Simulation summary

hexagonal InCuZr (P63/mmc, No. 194) by r²SCAN+rVV10 → formation energy -0.30 eV per atom
orthorhombic B3N2P (C222, No. 21) by PBEsol → formation energy -0.55 eV per atom